DFT results

Within OFR2, a neutral N interstitial defect in Sc<sub>3</sub>Zr (C2/m) (32-atom cell) is found to have a density of states within about 0.4 eV of the Fermi energy of 1.496 states/eV per atom.

Within r²SCAN, La<sub>2</sub>Mn<sub>2</sub>Rh<sub>3</sub>B<sub>4</sub> (Fmmm) is found to have a theoretical band gap of 0.0 eV.